First-principles data

Task: estimate the rVV10 result for triclinic C$_{4}$H$_{5}$N$_{3}$Se in P$\bar{1}$ (P = 3 GPa).
Answer: volume 9 Å³/atom